Simulation summary

Within r2SCAN, Rb2AgRhCl6 (Fm-3m) is found to have an enthalpy of formation of -1.40 eV atom⁻¹.
ScTi3Bi2P2 (#164) (P3m1 order with 2% unlike pairs) was studied in rMS-RPBEl (remark: doubtful: it includes the strain energy of another functional's geometry), where its enthalpy of formation equals -0.85 eV atom⁻¹.